Formula, Symmetry, System, Functional, Remark, Enthalpy of formation [eV/atom], experiment
K2RbBiCl6, Fm-3m, -, GGA-PBE, -, -1.56, -
SnO2, P3121, -, GGA-PBE, doubtful: it includes the strain energy of another functional's geometry, -1.32, "SnO2 (rutile, P42/mnm): formation enthalpy = -138.8 kcal/mol"
Fe2Cu2InAl, P-6m2, -, PET-OMat-S (machine-learned potential), -, 0.08, -
InAuSb2, P3m1, -, GGA-PBE, -, 0.06, -
Pt3TeO6, R3, -, r²SCAN, -, -0.26, -
Gd3Ni7BP, P63/mmc, -, PBE+U, -, -0.49, -
eta-Fe5Si3, -, -, GGA-PBEsol, doubtful: it includes the strain energy of another functional's geometry, -0.44, "formation enthalpy = -245 kJ/mol, or -0.317 eV/atom (298 K)"
Hf4Al2CO, P-3m1, -, SCAN, doubtful: it includes the strain energy of another functional's geometry, -1.11, -
TiMoGeSi3, Amm2, -, r²SCAN, -, -0.32, -
B2AlN3, P3m1, -, SCAN, doubtful: it includes the strain energy of another functional's geometry, -1.15, -
CoPtSi2, P21, -, WC, doubtful: it includes the strain energy of another functional's geometry, -0.47, -
In2AsP, P21/m, -, PBE+D3(BJ), doubtful: it includes the strain energy of another functional's geometry, -0.06, -
GeTiO4, P-3m1, "P-3m1 configuration, 62% heteroatomic pairs", GGA-PBEsol, -, -2.34, -
PtAuIn4, R-3m, -, SevenNet-l3i5 (machine-learned potential), -, -0.38, -
AlGaSnO5, P2/m, -, LAK, doubtful: it includes the strain energy of another functional's geometry, -2.46, -
In2Ga3Al3N8, Pm, -, PET-OMAD-S (machine-learned potential), -, -0.73, -
HfZrIn6, I4mm, -, RPBE, doubtful: it includes the strain energy of another functional's geometry, -0.06, -
CuAgInGaO4, P3m1, -, SevenNet-0 (machine-learned potential), -, -1.18, -
TiTa2Si6, C222, -, SCAN, doubtful: it includes the strain energy of another functional's geometry, -0.46, -
Al2NP, P3m1, -, PET-OMat-S (machine-learned potential), -, -0.71, -
ZrPtGe, P-43m, -, vdW-DF, doubtful: it includes the strain energy of another functional's geometry, -0.51, -
HfZr3Se8, P-42m, -, SevenNet-0 (machine-learned potential), -, -1.18, -
LaMnCrIr2As12, P-1, -, GGA-PBE, -, -0.43, -
Hf2Ti2CN3, R3m, -, GGA-PBEsol, -, -1.71, -